First-principles data

Compound  Space group  Method  Remark  E_f [eV per atom]  lab value
Sc2SeS  P63/mmc  HSE  doubtful: it includes the strain energy of another functional's geometry  -2.0  -
Ti3VC3  Cmcm, #63  r²SCAN  -  -0.9  -
RaWF6  R-3m  GGA-PBEsol  doubtful: it relaxed to a cell whose proportions differ from the given one's by over 8%  -2.9  -
VPd6Cu5  Cmmm, #65  optPBE-vdW  doubtful: it includes the strain energy of another functional's geometry  -0.1  -
Ta11Ru  Immm, #71  HSE  doubtful: it includes the strain energy of another functional's geometry  -0.1  -
Ti3IrRh2  P4/mmm  r2SCAN+D3(BJ)  -  -0.9  -
HfNb2Sn  P2_1/m, #11  SOGGA  doubtful: it includes the strain energy of another functional's geometry  -0.2  -
Y4HfZr2O12  P-1  r2SCAN+rVV10  doubtful: it includes the strain energy of another functional's geometry  -4.0  -
Pd5Pt3Te12  Pm  OFR2  doubtful: it includes the strain energy of another functional's geometry  -0.4  -
Ba2ZnO3  C2/c  HSE  -  -2.3  -
K2MnI3Cl3  Fmm2, #42  HSE  -  -1.2  -
Ti3TaC3  Cmcm  PET-OMAD-S (machine-learned potential)  -  -0.8  -
Co2PdNi5  R3m, #160  PET-OMat-S (machine-learned potential)  -  0.1  -
HfNbV2C4  R3m  r2SCAN+D3(BJ)  -  -0.7  -
Sc2NbZn  P4/mmm  HSE  doubtful: it includes the strain energy of another functional's geometry  -0.1  -
HfGe  Cmcm, #63  MACE-MPA-0 (machine-learned potential)  -  -0.7  -
Ta2SnTe6  C2/m  LDA  -  -0.2  -
ZrPd2Cu  I4/mmm  r2SCAN+rVV10  -  -0.6  -
LaRhBN  P4/nmm  MS0  doubtful: it includes the strain energy of another functional's geometry  -1.2  -
TiNbRh6In4  I4/mmm  r2SCAN+rVV10  doubtful: it includes the strain energy of another functional's geometry  -0.6  -
Zn3Mo2O9  P2_1/m, #11  LDA  doubtful: it includes the strain energy of another functional's geometry  -2.0  -
HfZr7Au8In4  Amm2, #38  MACE-MPA-0 (machine-learned potential)  -  -0.5  -
LaSc2Ni  P4/mmm, #123  HSE  doubtful: it includes the strain energy of another functional's geometry  -0.2  -
L12 Ni3Ge  -  GGA-PBEsol  -  -0.3  formation enthalpy = -117 kJ/mol